Computed values

According to r2SCAN+D3(BJ)-ATM, the (11-20) surface of Mo<sub>2</sub>N<sub>4</sub>RuTi [P-3m1] (7.1 Å thick film) has a work function of 4.12 eV.
At the r2SCAN level, substitutional vanadium on the tungsten site (site 3 of 3) in MoW<sub>5</sub> [P4/mmm] (1 of 20 replaced) shows a substitution energy of -0.42 eV.
At the r2SCAN level, the (100) surface of Al<sub>2</sub>Ga<sub>3</sub>InN<sub>6</sub> [C2] (9.6 Å thick film) shows an electron affinity of 4.01 eV.
According to r2SCAN+SOC, substitutional copper on the gold site (Cu<sub>Au</sub>) in Au<sub>2</sub>Mg<sub>2</sub>Y [I4/mmm] (1 of 10 replaced) has a density of states within about 0.4 eV of the Fermi level of 0.507 states/eV per atom.
According to PBEsol, Br<sub>3</sub>CsMg [P6<sub>3</sub>/mmc] has a volume of 32.0 Å³ per atom.
At the N12 level, a neutral O interstitial in Rh2CuAgAl8 [P-1] (24-atom cell) shows a density of states within about 0.4 eV of the Fermi level of 0.266 states/eV per atom.
According to PBEsol, the (010) surface of ScPtGa [Pnma] (4.3 Å film) has a computed band gap of 0.00 eV.
According to AM05, the (111) surface of PPd<sub>2</sub> [Fm-3m] (19.6 Å thick film) has a computed band gap of 0.00 eV.
At the SG4 level, the (100) surface of PdAu2Al6 [Immm] (4.2 Å film) (remark: doubtful: it includes the strain energy of another functional's geometry) shows a surface energy of 1.38 J/m².
At the r2SCAN level, substitutional silicon on the phosphorus site (Si<sub>P</sub>) in CuGa<sub>3</sub>P<sub>2</sub>Se<sub>2</sub> [P-4m2] (doped with 12.5% silicon) shows a lattice constant a of 3.890 Å, a lattice constant c of 11.18 Å, a mean distance from the doped site to its 4 nearest neighbours of 2.356 Å and a change in volume per atom of 0.639 %.
At the PBEsol level, Cd<sub>5</sub>PbS<sub>6</sub> [C2/m] shows a bulk modulus of 78 GPa.
At the PBEsol level, CaF<sub>6</sub>Mn [Fm-3m] shows an energy of formation of -2.93 eV per atom.
At the PBEsol level, BiCaI<sub>6</sub>K [P312] shows an energy of formation of -1.27 eV per atom.
At the r2SCAN level, a two-dimensional (2D) nanosheet of γ-BrH<sub>4</sub>N (1L) shows an ionization potential of 7.39 eV.
According to AM05, CaNb<sub>2</sub>Ru<sub>3</sub> [P4/mmm] has a density of states within about 0.4 eV of the Fermi level of 0.642 states/eV per atom.
At the PBEsol level, the (11-20) surface of In<sub>2</sub>Mg<sub>2</sub>SrZn<sub>2</sub> [R-3m] (6.9 Å thick film) (remark: doubtful) shows a density of states within about 0.2 eV of the Fermi level of 0.419 states/eV per atom.
At the HSE06 level, the (100) surface of AsGaIn<sub>2</sub>Sb<sub>2</sub> [I-4m2] (11.0 Å thick film) shows an electron affinity of 3.83 eV.
According to HSE06, the (10-10) surface of Al<sub>3</sub>CoSc<sub>3</sub>Sn<sub>2</sub> [P-62m] (18.0 Å thick film) (remark: doubtful: it includes the strain energy of another functional's geometry) has a surface energy of 1.10 J/m².
At the r2SCAN+SOC level, Ir substituting for Rh in Sr3Au2Rh2Ge4 [C2/m] (1 in 6) (remark: doubtful: it includes the strain energy of another functional's geometry) shows a substitution energy of 0.29 eV.
According to r2SCAN, the (110) surface of Pd5Cu4 [I4/mmm] (17.0 Å film) has a work function of 4.95 eV.
According to SevenNet-0 (machine-learned potential), Cu<sub>4</sub>Ge<sub>2</sub>HgMnTe<sub>8</sub> [Amm2] has an energy of formation of -0.15 eV per atom.
At the SevenNet-l3i5 (machine-learned potential) level, F<sub>6</sub>KOs [R-3] shows an energy of formation of -2.19 eV per atom.
According to r2SCAN, V2MoCr(110) surface [Fm-3m, #225] (12.6 Å film) has a work function of 4.74 eV.
At the PBEsol level, As<sub>2</sub>H<sub>3</sub>K<sub>3</sub>Na<sub>3</sub>P [R3] shows a density of 2.188 g/cm³, a mean distance to the nearest neighbour of 2.219 Å, a lattice constant a of 8.724 Å, a lattice constant c of 12.79 Å, a mean distance from P to its nearest neighbour of 1.460 Å and a mean distance from As to its nearest neighbour of 1.569 Å.
According to LDA, Nb6Mn5Ru [Immm] has a computed band gap of 0.00 eV.
At the r2SCAN level, substitutional cadmium on the gallium site (Cd<sub>Ga</sub>) (site 2 of 2) in F<sub>6</sub>GaLiRb<sub>2</sub> [R-3m] (1 of 4 replaced) shows a net spin moment of the cell of 1 μB and a largest spin moment on one atom of 0.191 μB.
According to HSE06, the (010) surface of Al<sub>6</sub>Cu<sub>5</sub>Ni [Cmmm] (12.3 Å thick film) (remark: doubtful: it includes the strain energy of another functional's geometry) has a surface energy of 0.76 J/m².
At the GAM level, TlCO2H(001) surface [Pnna, #52] (5.8 Å film) (remark: doubtful: it includes the strain energy of another functional's geometry) shows a surface energy of 0.22 J/m².
According to TPSS, the (110) surface of Ca<sub>2</sub>N<sub>3</sub>Nb [C2/c] (10.8 Å thick film) has a computed smallest direct gap of 1.229 eV.
According to r2SCAN, an Au(Cu) center in MgPdCuO4 [Imma, #74] (1 in 4) (remark: doubtful: the moment doesn't fit the electron count, so bands are partly filled on this k-mesh) has a net spin moment of the cell of 2.566 μB and a largest spin moment on one atom of 0.672 μB.
According to HSE06, a neutral Al-on-Ag antisite in TiAgCuAl [P4mm] (32-atom cell) has a density of states within about 0.4 eV of the Fermi level of 0.413 states/eV per atom.
At the PBEsol level, a neutral scandium-site vacancy (V<sub>Sc</sub>) (next to 2 C and 1 N) in C<sub>3</sub>NSc<sub>8</sub> [R-3m] (24-site supercell, all Δμ = 0 relative to the elemental phases) shows a defect formation energy of 3.96 eV.